Crystal  Case  Functional  Remark  Initial-state contribution to the defect-induced In 3d binding-energy shift of an atom 3.5 Å from the defect's center [eV]  Initial-state ΔBE(O 1s) due to the defect (single atom, lower ΔBE of 2 site types 3.6 Å from defect center) [eV]  Defect-induced chemical shift of the oxygen 1s binding energy (initial state, one atom, higher-valued of 2 environments at 3.6 Å from the defect centre) [eV]  Initial-state contribution to the defect-induced O 1s binding-energy shift of an atom 3.7 Å from the defect's center [eV]
HfO2 on In3GaZn2O8 (both amorphous)  O vacancy (charge 0; 0.1 Å into the amorphous HfO2 from the interface; nearest its centre are Zn at 1.5 Å, Hf at 2.0 Å and O at 2.1 Å) in a stack  PBEsol on HSE06 geometries  atoms' shifts narrowly missed their lab check; one small model of the interface  -0.04  -0.32  0.03  0.01